Computed values

* the first intermediate in the aqueous cleavage of the Al-As bond of AlCl2(H2O)-AsH2 (a cluster model of AlAs) by H3PO4, 3 further explicit waters, etchant at 1 mol/L, a path on which the metal first binds the new group; at this point: with the bond whole and no new group other than water on the metal: ωB97M-V/SMD//B3LYP-D4 Al-As Wiberg bond order (bond to the leaving group) 0.44, intrinsic atomic orbital charge on the central Al 1.10 e, intrinsic atomic orbital charge on the leaving As 0.28 e